CrRu3 (space group P63/mmc), (0001) surface, 8.4 Å film by LDA+SOC => workfunction 5.12 eV
PdTi2, (101) thin film, slab thickness of about 12 Å by DFT-PBEsol => workfunction 3.36 eV
In2GaTe2Se (space group I4mm), (100) surface, 6.3 Å film by DFT-PBEsol => workfunction 4.53 eV
SnIrHf, (110) thin film, ~9 Å thick, outermost Ir replaced by Co by DFT (r2SCAN) => workfunction 3.84 eV
(100)-oriented GaRhO4 surface (space group I41md), thickness t = 9.5 Å by HISS => workfunction 7.98 eV
InSnBi (space group I4mm), (100) surface, 3.6 Å film by hybrid DFT (HSE06) => workfunction 4.03 eV
(100)-oriented Hf3Si surface (space group I4/mmm), thickness t = 4.1 Å by DFT (LDA) => workfunction 3.41 eV
WNb, (111) thin film, ~7 Å thick, outermost Nb replaced by Ta by hybrid DFT (HSE06) => workfunction 3.60 eV
(010)-oriented Al4RhIr surface (space group C2/m), thickness t = 3.6 Å by hybrid DFT (HSE06) => workfunction 3.88 eV
SnTi6Sb2, (10-10) thin film, thickness: approx. 12 Å, indexing: ordered cell by DFT (r2SCAN) => workfunction 3.93 eV
(001)-oriented MoV10 surface (space group C2/m), thickness t = 16.8 Å by DFT (r2SCAN) => workfunction 3.86 eV
(100)-oriented RhLaGe surface (space group I41md), thickness t = 8.7 Å by DFT (r2SCAN) => workfunction 3.19 eV
(010)-oriented AlZr2Si2 surface (space group C2/c), thickness t = 5.2 Å by DFT-PBEsol (remark: doubtful: the k-mesh, or the interpolation on it, may be too coarse) => workfunction 3.92 eV
1T-TaTe2 (space group P-3m1), two-dimensional (2D) nanosheet, 2-layer slab by DFT (LDA) => workfunction 4.68 eV
Mg4PdBi, (001) film, about 10 Å thick (on the ordered crystal's own axes), with In for the outermost Mg by MS1 => workfunction 3.82 eV
HfNb2Se6, sheet by hybrid DFT (HSE06) => workfunction 5.36 eV